First-principles data

A palladium atom occupying an aluminum lattice site (PdAl) in w-aluminium nitride (charge +2, spin 1/2, about Cs symmetry, nucleus: Pd with 4 N at 1.96 to 2.00 Å, part of the defect and with the most spin) was studied in DD-PBE0 on HSE06 geometries, where its local spin population from Voronoi analysis equals 0.334 electrons.